According to GGA-PBEsol, a Pb(Ti) center in TiO2-II [Pbcn] (1 in 8) has a substitution energy of 7.20 eV. According to GGA-PBEsol, a Pd(Ru) center in hexagonal Ru3Pt [P6_3/mmc] (1 in 18) has a substitution energy of 0.36 eV. According to GGA-PBEsol, a Mg(Ag) center in tetragonal AgGa6Sn [P4/mmm] (1 in 4) has a substitution energy of -0.46 eV. At the r²SCAN+SOC level, a Sc(Hf) center (14-fold site) in Ti2Ni-type Hf2Pt (1 in 16) (remark: doubtful: it includes the strain energy of another functional's geometry) shows a substitution energy of -0.36 eV. At the optPBE-vdW level, a Zn(Cu) center in monoclinic CuHgF5 [C2/m] (1 in 4) (remark: doubtful: it includes the strain energy of another functional's geometry) shows a substitution energy of -1.71 eV. At the r²SCAN level, a Zn(Cu) center in tetragonal CuHg2BSe4 [I-4] (1 in 5) shows a substitution energy of -0.32 eV. At the HSE level, an As(Se) center (site 2 of 3) in monoclinic TiMo3S5Se3 [Cm] (1 in 6) (remark: doubtful: it includes the strain energy of another functional's geometry) shows a substitution energy of 1.75 eV. According to SevenNet-0 (machine-learned potential), a Pt(Pd) center in trigonal Sr6PdNi [P-31c] (1 in 4) has a substitution energy of -0.71 eV. At the GGA-PBEsol level, Sb substituting for S (site 2 of 2) in Sc3InS6 [R3] (1 in 24) shows a substitution energy of 3.14 eV. According to rVV10, Sr substituting for Ta (site 1 of 2) in 6R-TaSe2 [R3m] (1 in 8) has a substitution energy of 0.34 eV. According to HSE06+D3(BJ), a Sn(Bi) center (site 4 of 4) in triclinic ordered Bi2S0.5Te2.5 [P1] (1 in 12) (remark: doubtful) has a substitution energy of 0.22 eV. According to GGA-PBEsol, a Zn(Al) center in hexagonal Sc2Al [P6_3/mmc] (1 in 12) has a substitution energy of 0.30 eV.